formula, symmetry, case, method, remark, result
W2TiSiC4, #156, +2% (0001) biaxial strain, HISS, -, "electronic density of states near the Fermi level (within about 0.2 eV) 0.366 states/eV per atom; strain energy per atom 11.44 meV per atom; average in-plane normal stress (+ tensile, − compressive) 7.390 GPa"
NbPdZn2, P4/mmm, -, OFR2, doubtful: it relaxed to a cell whose proportions differ from the given one's by over 8%, electronic density of states near the Fermi level (within about 0.2 eV) 0.400 states/eV per atom; mean carrier speed at the Fermi energy 5.020 10⁵ m/s
TiMo, I4/mmm, on the lattice of TiNb, DFT-HSE06, -, electronic density of states near the Fermi level (within about 0.2 eV) 1.022 states/eV per atom
CaScNi2As2, P-3m1, -, DFT-PBEsol, -, electronic density of states near the Fermi level (within about 0.2 eV) 0.764 states/eV per atom; Voigt–Reuss–Hill shear modulus 42.73 GPa; isotropic Young's modulus in the Voigt–Reuss–Hill (VRH) scheme 111.7 GPa; second-order elastic constant C11 201.5 GPa; second-order elastic constant C12 100.3 GPa; second-order elastic constant C13 68.72 GPa